Simulation summary

crystal  symmetry  case  functional  remark  defect formation enthalpy ΔHf [eV]
Ag₆InSn  #123  point defect V_Ag[0] (next to 8 Ag, 2 In and 2 Sn), relative to the pure elements, supercell of 32 atoms  PBEsol  doubtful  0.63
MgO₂Zn  #166  point defect V_O[0] (next to 6 Zn), relative to the pure elements, supercell of 32 atoms  SevenNet-0 (machine-learned potential)  -  4.72
hexagonal BiNa₃  #194  point defect V_Bi[0], 24-site supercell, μ_Bi at the Bi-rich limit  PET-OMat-S+D3(BJ) (machine-learned potential)  -  1.47
As₃GaIn₃P  #160  point defect V_P[0], relative to the pure elements, supercell of 32 atoms  PBEsol  -  2.22
SiGe  P1  neutral Ge vacancy (site 6 of 6), 36-atom cell, Si-rich  PBE  -  3.00
Br₄Pa  #141  point defect Paᵢ[0], 30-site supercell, μ_Br at the Br-rich limit  PBEsol  -  8.98
Bi₂Sb₂Se₃Te₃  -  point defect V_Se[0] (site 2 of 3) in a sheet, relative to the pure elements, supercell of 20 atoms  PET-MAD-S 1.6+D3(BJ) (machine-learned potential)  -  1.61
Ti3Sn  Pm-3m  neutral Ti vacancy, 32-atom cell, Sn-rich  PBE  doubtful: it includes the strain energy of another functional's geometry  0.96
GeSi₉  #8  point defect V_Si[0] (site 5 of 9), 30-site supercell, μ_Si at the Si-rich limit  SCAN  doubtful: it includes the strain energy of another functional's geometry  4.03
RbKTiCl6  F-43m  neutral K-on-Rb antisite, 36-atom cell, from the pure elements  r²SCAN  doubtful: it includes the strain energy of another functional's geometry  0.13
L21 Fe₂SnTi  -  point defect V_Sn[0], relative to the pure elements, supercell of 32 atoms  PET-OMat-S (machine-learned potential)  -  5.12
B₄MoNb  #47  point defect V_Nb[0], relative to the pure elements, supercell of 24 atoms  PBEsol  -  1.78